According to r²SCAN, Ti5Ni3 (I4/mcm, tetragonal) has an enthalpy of formation of -0.26 eV/atom. According to r²SCAN, YScRh4Ga2 (P4/mmm, tetragonal) has an enthalpy of formation of -0.93 eV/atom. According to r²SCAN+U, VP2O6 (C2/c) has an enthalpy of formation of -2.44 eV/atom. At the r²SCAN level, PdRhO4 (P2_1/c, monoclinic) shows an enthalpy of formation of -0.69 eV/atom. According to r²SCAN, BaPt4In6 (P-6m2, hexagonal) has an enthalpy of formation of -0.70 eV/atom. According to r²SCAN+rVV10, C10H8Au2Br6N2 (C2/c, monoclinic) has an enthalpy of formation of -0.08 eV/atom. According to r²SCAN+rVV10, Ba6RhAs2I3 (C2/m, monoclinic) has an enthalpy of formation of -1.50 eV/atom. At the r²SCAN level, Sr2UO2N2 (I4/mmm, tetragonal) shows an enthalpy of formation of -2.34 eV/atom. At the r²SCAN+rVV10 level, C13H10N2O6S (P-1) shows an enthalpy of formation of -0.27 eV/atom. According to r²SCAN, ZrTiCSe (P-3m1, trigonal) has an enthalpy of formation of -1.28 eV/atom. According to r²SCAN+rVV10, Cs3SrPb2Cl9 (P-3m1, trigonal) has an enthalpy of formation of -2.09 eV/atom. At the r²SCAN level, MoFe4Ni15 (P4/mmm) shows an enthalpy of formation of -0.09 eV/atom.